DFT results

the ThNi₂Si₂(101) surface (No. 139) (NM calculation) was studied in PBE, where its surface energy equals 1.7 J/m2.
CrFeP₂ (No. 194) was studied in r2SCAN (remark: the magnetic order is undecided), where its net magnetic moment equals 0.4 μB/atom.
ZnInIO₆ (No. 102) was studied in HSE06 with spin-orbit coupling, where its excess of the least direct gap over the band gap by HSE06 with spin-orbit coupling equals 0.00 eV and its narrowing of HSE06's band gap by spin-orbit coupling equals -0.01 eV.
Zr2As3Se (P4/nmm) was studied in r2SCAN, where its mean surface energy of the equilibrium shape equals 0.50 J/m², its share of the equilibrium shape on its main form of face equals 56 %, its flatness of the equilibrium shape equals 2.84, its elongation of the equilibrium shape equals 1, its sphericity of the equilibrium shape equals 0.76 and its formation energy of a 5 nm particle equals -0.974 eV per atom.
Within r2SCAN, ScIr3B2 (P6/mmm) (remark: the magnetic order is undecided) is found to have a largest atomic moment of 0.26 μB, a magnetisation of 0.05 T, a size of the spin polarisation at Fermi level of 25 % and a lead of parallel spins over the best other order of -1 meV per magnetic atom.
InAsO₃ (No. 148) was studied in DD-RSH-CAM, where its calculated band gap by DD-RSH-CAM equals 1.35 eV.
−0.2% strained Cu/Ir/Ru(0001) at 190 °C was studied in RPBE, where its lowest exchange energy with the second layer equals 1.03 eV and its CO adsorption energy equals -0.754 eV.
Within r2SCAN, CaRh₂O₄ (No. 11) is found to have a formation energy of -1.6 eV/atom.
Within vdW-DF3-opt2, MgGa₂Te₄ (No. 166) is found to have a net magnetic moment of 0.0 μB/atom.
Within r2SCAN, OsRh2Ir2 (C2/m) is found to have a volume of 14 Å³/atom.
Within r²SCAN+rVV10, ThGeF₈ (No. 125) is found to have a density of 5.34 g/cm³, an energy above competing phases of 66 meV/atom and a cohesive energy of 5.20 eV/atom.
cubic CsMgPO₄·6H₂O was studied in r2SCAN, where its net magnetic moment equals 0.0 μB/atom.
Within r2SCAN, potassium bismuthate (No. 201) is found to have a volume of 17 Å³/atom.
Within r²SCAN+rVV10, Li₃VS₄ (No. 215) is found to have a net magnetic moment of 0.0 μB/atom.
Within r2SCAN, bazirite (barium zirconium silicate) is found to have a density of 3.78 g/cm³, an energy above competing phases of -10 meV/atom and a cohesive energy of 6.67 eV/atom. Measurements on BaZrSi3O9 (P-6c2) find a density of 3.82 g/cm³ (bazirite).
Interstitial H in HoNiAl4 (Cmcm) was studied in r2SCAN (remark: 4f moments left out), where its binding energy of one added H atom equals -0.24 eV, its volume that one added H atom takes up equals 2.1 Å³ and its change of the cell's net moment with one H atom added equals 0.00 μB.
YOBr (R-3m) was studied in DD-r²SCANH with spin-orbit coupling, where its calculated band gap equals 5.9 eV.
Interstitial H in SrY₂S₄ (No. 227) was studied in r²SCAN, against HSE06's band edges, where its interstitial hydrogen's donor level below the conduction-band bottom equals 1.26 eV, its defect's acceptor level, above the valence-band top equals 2.27 eV and its defect's deepest level, from the nearer band edge equals 1.26 eV.
Within PBE, the BaY₃Pb₂(001) surface (No. 129) is found to have a work function of 1.6 eV.
Within r²SCAN+rVV10, Ta₂SiB₂ (No. 63) (NM calculation) is found to have a density of 11.28 g/cm³, a cohesive energy of 7.33 eV/atom and a states at Fermi level of 0.38 per eV per atom.
Within PBE (216 sites), a charge-neutral VV centre with a single back-site tin in 3C-SiC under an applied strain of (−2, −1.1, −2)% is found to have a zero-field splitting D of 1112 MHz, a rhombic splitting E of 52.4 MHz, a contact coupling a of ¹³C at C1 of 97.4 MHz and a dipolar coupling b of ¹³C at C1 of 17.8 MHz.
Within r2SCAN, BaLa₂Se₄ (No. 122) is found to have a formation energy of -2.4 eV/atom.
Within rev-vdW-DF2, CaPb₂I₆ (No. 119) is found to have a formation energy of -0.8 eV/atom.
A (100)-oriented surface of ZrO(TeO₃) (No. 14) was studied in HSE06, with the vacuum from r²SCAN+rVV10, where its ionisation energy by HSE06 equals 6.41 eV and its electron affinity by HSE06 at the most stable face equals 1.58 eV.
Within learned potential, on a structure that it relaxed and DFT didn't, the (10-10) surface of LaPt6B2 (P6/mmm) is found to have an adsorption energy of C by a learned potential, on a structure that it relaxed and DFT didn't of 2.41 eV, an adsorption energy of CH3 by a learned potential, on a structure that it relaxed and DFT didn't of -0.16 eV and an adsorption energy of C less that of CH3 by a learned potential, on a structure that it relaxed and DFT didn't of 2.57 eV.
CsYbP (No. 129) was studied in r²SCAN+rVV10, where its volume equals 33 Å³/atom.
Within r2SCAN, CaLaPtGe (No. 38) is found to have a net magnetic moment of 0.0 μB/atom.
The (01-12) surface of K2Pd3As (R-3m) was studied in r2SCAN, where its work function equals 2.7 eV.
Ag Σ5(210) with B and Zr was studied in PBE, where its work of separation equals 1.55 J/m², its segregation energy of the least bound solute equals -1.50 eV and its boundary expansion equals 0.959 Å.
Zn2SnS4 (I-4) was studied in r²SCAN+rVV10, where its formation energy equals -0.7 eV/atom.
The (110) surface of NiBe (Pm-3m) (no spin) was studied in r2SCAN, where its surface energy equals 2.5 J/m2.
CaThPt3 (Cmmm) was studied in r²SCAN+rVV10, where its net magnetic moment equals 0.0 μB/atom.